Computed values

| crystal | space group | system | functional | remark | result | observed |
|---|---|---|---|---|---|---|
| Sr6MgAg | I4/mmm | (100) surface, 5.7 Å film | r²SCAN | - | E_vac − EF 2.49 eV | - |
| Ga3AlNP3 | P3m1, #156 | neutral gallium self-interstitial, 32-atom host supercell | HSE | doubtful | cell spin magnetic moment 0.500 μ_B; maximum atom-resolved spin moment 0.152 μ_B | - |
| U2RhC2 | I4/mmm, #139 | substitutional silicon impurity at the carbon site, substituted fraction x = 1/10 | BEEF-vdW | - | electronic density of states near the Fermi level (within about 0.4 eV) 1.496 states/eV per atom; spin polarisation in the vicinity of the Fermi level 61.15 %; cell spin magnetic moment 11.72 μ_B; maximum atom-resolved spin moment 1.764 μ_B | - |
| LaMn2Al2C | P4/mmm, #123 | - | LDA | - | electronic density of states near the Fermi level (within about 0.4 eV) 0.682 states/eV per atom; spin polarisation in the vicinity of the Fermi level -14.06 %; maximum atom-resolved spin moment 1.011 μ_B | - |
| KNa2P(010) surface | Pmmn, #59 | 9.6 Å slab | HSE | - | mean nearest-neighbour distance 3.024 angstrom; film thickness (nucleus to nucleus) 9.236 angstrom; closest atom–atom distance 2.897 angstrom | - |
| Co2Pt2NiAl | - | (110) film, ca. 8 Å thick, outermost aluminum exchanged for titanium | r²SCAN | - | calculated band gap Eg 0.00 eV | - |
| Cd5ZnTe6 | I222 | Sb substituting for Te (next to 3 Cd and 1 Zn), 1 in 12 | LDA | doubtful: it includes the strain energy of another functional's geometry | substitution energy E_sub 1.21 eV | - |
| chalcopyrite zinc silicon diphosphide | - | substitutional ruthenium impurity at the silicon site, 6.25% Ru doping | DD-r2SCANH | - | calculated largest eigenvalue gap in the neighborhood of the Fermi level 1.644 eV; calculated electronic gap between occupied and empty levels 1.644 eV | undoped ZnSiP2 (chalcopyrite, I-42d): band gap 2.07 eV (298 K, pseudodirect, possibly indirect) |